Computed values

the gas-phase dissociation RhF2(NH2) → RhF2 + NH2
functional: PBE0-D3(BJ)//ωB97X-D3(BJ)
remark: not checked against measurements; a ground state's spin is unsure
bond dissociation energy at 0 K: 1.88 eV

solid Ga(dmap)2Cl, molecular crystal, space group P-1, 2 formula units per primitive cell
functional: r²SCAN+rVV10//rev-vdW-DF2
remark: the same calculation in rev-vdW-DF2 missed its lab check on differences between like compounds
sublimation energy excluding zero-point and thermal contributions: 120.4 kJ/mol
molar sublimation enthalpy Δ_subH_m(298 K): 115.9 kJ/mol

Be-substituted m-phase ZrO2 (P21/c) with a Be cation fraction of 3.12% and a compensating O-vacancy fraction of 1.56%, stress-free, one quasi-random Zr31BeO63 cell
functional: r²SCAN+rVV10
remark: not checked against measurements
theoretical band-gap energy (counting any defect levels): 4.03 eV

Hf0.5Zr0.5O2 in the polar orthorhombic Pca2_1 structure with Y replacing 6.25% and Ce replacing 3.12% of the cations, charge-balanced by vacancies on 1.56% of the O sites, stress-free, one quasi-random Zr15Hf14Y2CeO63 cell, uniform polarization reversal with oxygen crossing the cation planes, through Pbcm
functional: r²SCAN+rVV10
transition-state volume per cation: 33.46 Å³
theoretical band-gap energy (at the transition state): 1.94 eV

a-In–Ga–Zn–O with cation ratio In:Ga:Zn = 1:3:2, Zn atom (bonded to 4 O at 1.88 to 2.07 Å), defect-free, quenched sample 5
functional: LAK on r²SCAN geometries
remark: such values missed their lab check; a learned potential made the glass; the sign means little, as η is near 1
⁶⁷Zn NQCC (C_Q): -31.9 MHz

the reaction Al(N(CH3)2)3Br* → Al(N(CH3)2)3* + Br* on Al-terminated γ-TiAl(110)
functional: harmonic transition-state theory on RPBE//rev-vdW-DF2
log10 k_fwd (s⁻¹) at 200 °C: 6.7
log10 k_fwd (s⁻¹) at 300 °C: 8.0
log10 k_fwd (s⁻¹) at 400 °C: 8.8
log10 of the reverse reaction rate per site in s⁻¹ at unit coverages and 300 °C: 4.7

wurtzite BeO (P63mc), interstitial Co, with the pure elements as reservoirs
functional: rev-vdW-DF2 with HSE06 band edges
remark: a lower state may be missing; not checked against measurements
formation energy for EF in the middle of the band gap: 8.83 eV
most stable charge state with the Fermi level at midgap: 1 e

aqueous-phase ligand substitution step [Zn(H2O)6]²⁺ + C2H4N4 ⇄ [Zn(C2H4N4)(H2O)5]²⁺ + H2O, ligand, in any protonation state: 3-amino-1,2,4-triazole
functional: r²SCAN-D4/SMD//B3LYP-D4 with 12 explicit outer waters
remark: the same calculation in ωB97M-V/SMD missed its lab check; the method's mean absolute error on like measurements is 1.9 log units
log₁₀ K_bind (25 °C): 3.2